Calculated properties

Task: estimate the HISS result for Sc$_{4}$PdPt$_{2}$Ga (R$\bar{3}$m, no. 166) (-1.5% uniaxial strain along [0001]).
Answer: theoretical E$_{gap}$ 0.00 eV